Simulation summary

PBEsol run on gallium(II) telluride, 2D slab, +1% in-plane biaxial strain finished: min. optical phonon freq. at Γ (imag. as negative) = 43.17 cm-1
PET-OMAD-S (machine-learned potential) run on Bi₂Cd in P6/mmm finished: min. optical phonon freq. at Γ (imag. as negative) = 22.55 cm-1
PET-MAD-S 1.6+D3(BJ) (machine-learned potential) run on Bi2Sb4Se2Te7 in Cm finished: min. optical phonon freq. at Γ (imag. as negative) = 36.81 cm-1
Tersoff (force field) run on hexagonal-diamond Ge in P63/mmc, +3% uniaxial strain along [11-20], other dimensions held finished: min. optical phonon freq. at Γ (imag. as negative) = 107.3 cm-1